D019 Ti3In, substrate: TiN(111) by r²SCAN → epitaxial strain on TiN(111) (best simple match) 1.4 %, in-plane strain for the best match to the TiN(111) substrate without symmetry breaking 1.4 %, in-plane strain for the best simple symmetry-conserving match to (111)-oriented TiN 1.4 %, smallest commensurate supercell area on TiN(111) with strain ≤ 2% 31 Å²